First-principles data

| formula | symmetry | case | theory | remark | result |
|---|---|---|---|---|---|
| cubic Ir3Cr | No. 221 | biaxially strained by +1.5% in the (110) plane | DFT (LDA) | - | electronic density of states near the Fermi level (within about 0.2 eV) 0.760 states/eV per atom; ⟨vF⟩ 5.326 10⁵ m/s; spin polarisation near the Fermi level 37.42 %; largest local magnetic moment (spin contribution) 1.436 μB; strain energy 14.61 meV atom⁻¹; mean in-plane stress σ∥ (positive = tensile) 11.55 GPa |
| CrRh4 | I4/m | - | rev-vdW-DF2 | - | electronic density of states near the Fermi level (within about 0.2 eV) 1.133 states/eV per atom; spin polarisation near the Fermi level 17.32 %; largest local magnetic moment (spin contribution) 1.902 μB |
| rhombohedral HgNiBa2 | No. 160 | lattice fixed to that of Ba2NiZn | vdW-DF3-opt2 | - | electronic density of states near the Fermi level (within about 0.2 eV) 0.853 states/eV per atom; ⟨vF⟩ 2.891 10⁵ m/s |
| YNi2Al | P63/mmc | - | HSEsol | - | electronic density of states near the Fermi level (within about 0.2 eV) 0.468 states/eV per atom |
| CrB-type YGe | - | biaxially strained by -1.6% in the (001) plane | rSCAN | - | electronic density of states near the Fermi level (within about 0.2 eV) 0.481 states/eV per atom; ⟨vF⟩ 4.749 10⁵ m/s; strain energy 6.840 meV atom⁻¹; mean in-plane stress σ∥ (positive = tensile) -3.140 GPa |
| trigonal Zr2S3Te | No. 156 | biaxially strained by +0.5% in the (0001) plane | DFT (LDA) | - | electronic density of states near the Fermi level (within about 0.2 eV) 0.249 states/eV per atom |
| Ce2Ru2Zn | Immm | - | vdW-DF-cx | - | electronic density of states near the Fermi level (within about 0.2 eV) 1.415 states/eV per atom |
| cubic SnCd3 | No. 221 | - | DFT-HSE06 | doubtful | electronic density of states near the Fermi level (within about 0.2 eV) 0.428 states/eV per atom; ⟨vF⟩ 11.23 10⁵ m/s |
| rhombohedral GaIn4AsSb4 | No. 160 | - | BEEF-vdW | - | electronic density of states near the Fermi level (within about 0.2 eV) 0.043 states/eV per atom |
| orthorhombic NiRu3 | No. 25 | - | DFT (LDA) | - | electronic density of states near the Fermi level (within about 0.2 eV) 0.969 states/eV per atom; ⟨vF⟩ 3.670 10⁵ m/s |
| orthorhombic SnGaAg | No. 69 | lattice fixed to that of CuGaSn | DFT-r2SCAN | - | electronic density of states near the Fermi level (within about 0.2 eV) 0.353 states/eV per atom; Drude ħω_p (rms average over x, y and z) 8.108 eV; direction-averaged ρλ 8.902 10⁻¹⁶ Ω m² |
| orthorhombic PtMoW2 | No. 47 | - | r2SCAN+rVV10 | - | electronic density of states near the Fermi level (within about 0.2 eV) 0.742 states/eV per atom; ⟨vF⟩ 4.477 10⁵ m/s |
| Au3Ag2 | C2/m | at 8 GPa | WC | - | electronic density of states near the Fermi level (within about 0.2 eV) 0.250 states/eV per atom |
| Si4GeSn3 | Cmm2 | +4.5% biaxial strain in the (001) plane | v2-sregTM | - | electronic density of states near the Fermi level (within about 0.2 eV) 0.041 states/eV per atom |
| tetragonal SnIn2Ni2Sb | No. 115 | lattice fixed to that of Au2In2SnSb | rVV10 | - | electronic density of states near the Fermi level (within about 0.2 eV) 0.647 states/eV per atom |
| hexagonal PdCeAs | No. 194 | - | DFT-HSE06 | - | electronic density of states near the Fermi level (within about 0.2 eV) 0.276 states/eV per atom; spin polarisation near the Fermi level 42.70 %; largest local magnetic moment (spin contribution) 1.001 μB |